HSE06-D3(BJ)//r²SCAN+rVV10 predicts that the reaction O-H* + Ru(EtCp)(NC4H4) → O-Ru(EtCp)* + pyrrole (Ru(EtCp)(NC4H4) = (ethylcyclopentadienyl)(pyrrolyl)ruthenium) on OH-terminated amorphous SiO₂ (4.1 OH nm⁻²) (in-plane cell area 1.45 nm²) (remark: not checked against measurements; one patch of a glass that a learned potential made; the slab has a lower form) has a reaction energy (from the separated reactants to the adsorbed products) of -0.64 eV, a reaction energy (from the separated reactants to the separated products) of 0.67 eV, a reaction energy (from the separated reactants to the separated products, with the surface annealed) of 0.48 eV and a desorption energy of the gaseous product of 1.31 eV.

HSE06 on r²SCAN geometries gives an In atom (bonded to 7 O; to 6 O without the defect; 3.73 Å from the defect) at an O vacancy holding two H (charge 0; as two H on metals; the missing O was bonded to 1 In and 2 Ga; nearest metals Ga at 2.0 Å, Ga at 2.0 Å, In at 2.4 Å, Zn at 2.9 Å and Zn at 3.0 Å) in am-InGaZnO₄ (remark: such values missed their lab check, which had only other elements; a learned potential made the glass) a quadrupole coupling C_Q of ¹¹⁵In of 95 MHz.